compound  space group  system  experiment  theory  result
TiO2-II  No. 60  -  TiO2 (anatase, I41/amd): hole mass = 0.8 m_e  MS2  hole eff. mass (directional harmonic avg.) 1.474 mₑ
SnSi3Ge4  No. 121  shear strain of +1.2% between the [001] and [110] directions  -  DFT-PBE  elastic strain energy 0.618 meV atom⁻¹; shearing stress (τ) 0.689 GPa
ZrMo5N6  No. 12  (010) in-plane biaxial strain of +2%  -  DFT-PBEsol  volume 10.4 Å^3/atom
PbGeO2  No. 129  in the SnGeO2 lattice  -  DFT-PBE  calculated lowest direct bandgap 1.363 eV